DFT results

## TiN(100) slab, bare before N was replaced by 2 O at 1.4 per nm², recoil ejection of TiO2 from the surface, outward-normal kick to the whole TiO2 group incl. shared ligands, 4 Ti-N and 4 O-Ti bonds to the surface, Ti 1.65 Å below the highest atom, 0.71 nm² cell, 0 K, one trajectory, 13.15 eV recoil
r²SCAN molecular dynamics results
max atomic displacement (slab atoms, at the time of TiO2 escape): 0.23 Å

## Cl-passivated Si(111) (one Cl per top-layer Si) after substitution of F for Cl at 0.9 nm⁻², recoil ejection of SiF from the surface, recoil: 7.732 eV to whole SiF, direction: outward normal, Si-Si bonds to surface: 3, depth of group's Si below highest atom: 2.07 Å, cell: 1.15 nm², temperature: 0 K, one trajectory
r²SCAN molecular dynamics results
max atomic displacement (slab atoms, at the time of SiF escape): 0.26 Å

## (110)-oriented molybdenum with 7.2 × 10¹⁴ chlorine atoms/cm² added to its bare surface, recoil ejection of MoCl from the surface, outward normal recoil on the MoCl moiety as a whole, bridging ligands shared with neighbours included, surface coordination 10 Mo-Mo/1 Mo-Cl/2 Cl-Mo, Mo 1.90 Å down from the highest atom, 0.84 nm² surface cell, 0 K, 10.42 eV, one trajectory
r²SCAN molecular dynamics results
max atomic displacement (slab atoms, at the time of MoCl escape): 0.48 Å

## amorphous Al2O3 bearing F, in a rearranged configuration, recoil ejection of AlF2 from the surface, outward-normal kick to the whole AlF2 group incl. shared ligands, 4 Al-O and 2 F-Al bonds to the surface, Al 2.99 Å below the highest atom, 1.11 nm² cell, 0 K, one trajectory, 22.45 eV recoil
r²SCAN molecular dynamics results
remark: a learned potential made the glass
max atomic displacement (slab atoms, at the time of AlF2 escape): 2.31 Å